Computed values

TiMnH₄ (space group P4/mmm, no. 123) | r²SCAN | K0: 91 GPa